First-principles data

Calculations on diffusion of interstitial Be in orthorhombic YF3 (q=+2) with HSE06 yield a migration barrier along [0 1 0] of 0.81 eV.
Calculations on diffusion of interstitial Sb in ZnTe (q=+1) with r2SCAN (remark: this method missed its lab check) yield a three-dimensional diffusion barrier of 0.66 eV.
With r2SCAN, we obtain for V migration by the vacancy mechanism in CoSi2 (space group Fm-3m) (fluorite-type, on Co's site, paired with a vacancy of Co) (remark: The search reached its limit of time before it had tried every likely hop, so a lower path is likelier than usual) a three-dimensional migration energy of 2.83 eV and a maximum saddle-point energy of jumps in which the solute moves of 2.41 eV.
Calculations on Mn migration by the interstitial mechanism in SiC (3C, charge +2, unpaired electrons: 5) with CCSD(T) embedded in RPA+ (remark: The region's orbitals weren't clearly set apart from the rest in both structures, so the two regions may not be alike; this method missed its lab check) yield a three-dimensional diffusion barrier of 2.72 eV.
Calculations on diffusion of interstitial Mo in ZnO (q=+4, unpaired electrons: 2) with HSE06 (remark: In r2SCAN a form with the displaced host atom further from the guest, or the host further rearranged, lies up to 0.8 eV below the lowest compact form; this method missed its lab check) yield a migration energy within the (0 0 1) plane of 1.13 eV.
Calculations on Sr migration by the vacancy mechanism in SrBi2O4 (space group C2/m) (charge: 2, path: the easiest) with HSE06 on a learned potential's paths yield a migration energy barrier of 0.73 eV.
With RPA+ on HSE06's orbitals, we obtain for vacancy-mediated S diffusion on the P sublattice in InP (q=0) (remark: The program warned of gap_may_close; this method missed its lab check) a three-dimensional diffusion barrier of 2.13 eV.
Calculations on vacancy-mediated C diffusion on the O sublattice in rutile TiO2 (q=0) with CCSD(T) embedded in RPA+ (remark: The test that the top is a first-order saddle didn't settle; In earlier runs, with structures that HSE06 relaxed itself, its barrier was 1.49 eV, so r2SCAN's may not suit this or the later methods; this method missed its lab check) yield a three-dimensional diffusion barrier of 1.61 eV.
Calculations on diffusion of interstitial H in polar orthorhombic HfO2 (q=-1) with HSE06 (remark: this method missed its lab check) yield a migration barrier along [1 0 0] of 0.82 eV.
Calculations on Mo migration by the interstitial mechanism in C (diamond-cubic, charge 0) with r2SCAN (remark: At the highest saddle the closed shell isn't the lowest electronic state) yield a three-dimensional diffusion barrier of 4.21 eV.
With RPA+ on HSE06's orbitals, we obtain for diffusion of interstitial Na in rutile GeO2 (q=+1) (remark: this method missed its lab check) a migration barrier along [0 0 1] of 0.22 eV.
With RPA+ on r2SCAN's orbitals, we obtain for diffusion of interstitial Hf in corundum Al2O3 (q=+4) (remark: 1 of the search's elastic bands or relaxations gave no result, which could hide a lower path; this method missed its lab check) a three-dimensional diffusion barrier of 4.45 eV.
With HSE06, we obtain for diffusion of interstitial Mo in hexagonal BN (q=+2, unpaired electrons: 2) (remark: this method missed its lab check) a migration energy within the (0 0 1) plane of 1.80 eV.
Calculations on O diffusion via vacancies in SnIn2ZnO6 (space group R3) (ion charge: -2, path: the easiest) with HSE06 on a learned potential's paths yield a migration energy barrier of 1.17 eV.
With r2SCAN on a learned potential's paths, we obtain for Al migration by the interstitial mechanism in YAl2Si2 (space group P-3m1) (path: the easiest) a migration energy barrier of 0.75 eV.
With HSE06 on a learned potential's paths, we obtain for diffusion of interstitial Sb in ZnBa2Sb2 (space group Ibam) (path: the easiest) a migration energy barrier of 0.48 eV.
With HSE06 on a learned potential's paths, we obtain for Na diffusion via vacancies in weberite (AlMgNa2F7) (ion charge: 1, path: the easiest) a migration energy barrier of 0.36 eV.
With r2SCAN, we obtain for vacancy-mediated Sc diffusion on the Be sublattice in wurtzite BeO (q=-1) a migration barrier within the (0 0 1) plane of 2.38 eV and a three-dimensional diffusion barrier (upper limit) of 2.72 eV.
Calculations on diffusion of interstitial O in β-Si3N4 (q=0) with r2SCAN (remark: this method missed its lab check) yield a migration barrier along [0 0 1] of 1.11 eV.
With HSE06, we obtain for diffusion of interstitial Hf in bixbyite Y2O3 (q=+2) a three-dimensional migration energy of 2.08 eV.
With r2SCAN, we obtain for Cl migration by the vacancy mechanism in Y3Al5O12 (space group Ia-3d) (garnet, on O's site, paired with a vacancy of O, charge +1) (remark: At the highest saddle the closed shell isn't the lowest electronic state) a three-dimensional migration energy of 3.74 eV and a maximum saddle-point energy of jumps in which the solute moves of 3.16 eV.
Calculations on diffusion of interstitial Zr in ZnSe (q=+1, unpaired electrons: 3) with HSE06 (remark: The search reached its limit of time before it had tried every likely hop, so a lower path is likelier than usual; If the spin changes on the way, to 1 unpaired electrons, the barrier in r2SCAN could be as low as 0.78 eV; this method missed its lab check) yield a three-dimensional diffusion barrier of 1.71 eV.
With r2SCAN, we obtain for diffusion of interstitial H in Si (q=-1) a three-dimensional diffusion barrier of 0.41 eV.
Calculations on diffusion of interstitial Hf in orthorhombic Si2N2O (q=+2, unpaired electrons: 2) with r2SCAN yield a migration barrier along [0 0 1] of 1.24 eV and an upper bound to the energy barrier for 2D migration in the (1 0 0) plane of 3.79 eV.
Calculations on diffusion of interstitial Na in ordered ferroelectric Hf0.5Zr0.5O2 (q=+1) with HSE06 yield a migration barrier along [1 0 0] of 2.02 eV.
With HSE06, we obtain for diffusion of interstitial H in zinc-blende BAs (q=-1) (remark: this method missed its lab check) a three-dimensional diffusion barrier of 1.09 eV.
Calculations on diffusion of interstitial Br in zinc-blende ZnS (q=+1) with HSE06 (remark: this method missed its lab check) yield a three-dimensional diffusion barrier of 0.86 eV.
Calculations on diffusion of interstitial B in rutile SnO2 (q=+3) with HSE06 yield a migration barrier along [0 0 1] of 1.02 eV.
With r2SCAN, we obtain for B migration by the interstitial mechanism in La2O3 (space group P-3m1) (hexagonal, charge +3) (remark: The lowest form's or the saddle's largest moves, in the smaller cell and then in HSE06, add up to over 0.8 Å, so HSE06's value is less sure; At the lowest form, HSE06 distorts the whole of the smaller supercell about twice as far as r2SCAN does) a migration barrier within the (0 0 1) plane of 1.19 eV and a three-dimensional diffusion barrier (upper limit) of 2.77 eV.
With r2SCAN, we obtain for diffusion of interstitial Ta in monoclinic ZrO2 (q=+5) (remark: The lowest form's or the saddle's largest moves, in the smaller cell and then in HSE06, add up to over 0.8 Å, so HSE06's value is less sure; this method missed its lab check) a migration barrier along [1 0 1] of 2.09 eV.
With r2SCAN, we obtain for diffusion of interstitial Ni in tetragonal TiSrO3 (q=+2) (remark: At the highest saddle the closed shell isn't the lowest electronic state; If the spin changes on the way, to 2 unpaired electrons, the barrier in r2SCAN could be as low as 1.77 eV; If the spin changes on the way, to 2 unpaired electrons, the barrier in HSE06 could be as low as 1.78 eV) a three-dimensional migration energy of 2.73 eV.
Calculations on Ga diffusion via vacancies in β-Ga2O3 (q=-3) with HSE06 (remark: not checked against measurements) yield a migration energy for a single jump over the second-shortest distance (3.11 Å) of 2.37 eV.